rhombohedral Bi2Te2Se (R3m, #160) by PBE+D3(BJ) → average electron effective mass 0.10 m0
GaSe (gallium(II) selenide), two-dimensional (2D) nanosheet, using the GaS cell parameters by PW91 → average electron effective mass 0.60 m0
monoclinic YSc2GaN4 (C2/m, #12) by GGA-PBEsol → average electron effective mass 0.30 m0
Pb2BiTaS6 (C2/m) by GGA-PBE → average electron effective mass 0.29 m0
trigonal Mo4S3Se3Te2 (P3m1, #156) by PBE+D3(BJ) (remark: doubtful: the gap is so narrow that the bands may be inverted) → average electron effective mass 0.76 m0
orthorhombic Ga2O3 (gallia) (Pbcn, #60) by GGA-PBE → average electron effective mass 0.19 m0 [experiment: Ga2O3 (β, C2/m): electron mass = 0.28 m_e]
Cs2LiGaH4F2 (C2/m), +2% uniaxial strain along [001] by PBE+D4 → average electron effective mass 0.60 m0
zinc-blende GeC (F-43m), +2% biaxial strain in the (001) plane by GFN1-xTB (tight binding) → average electron effective mass 0.33 m0
MgCd5S6 (P31m), +1% uniaxial strain along [0001] by GGA-PBEsol → average electron effective mass 0.15 m0
tetragonal Ge3HfSn2O9 (P4mm, #99), using the Ge3HfTi2O9 cell parameters by rVV10 → average electron effective mass 0.44 m0
orthorhombic Y3NbO7 (Cmmm, #65) by GGA-PBE (remark: doubtful) → average electron effective mass 0.88 m0
BaHgGeSe4 (Ama2), +3.6% shear strain between [001] and [010] by r²SCAN → average electron effective mass 0.47 m0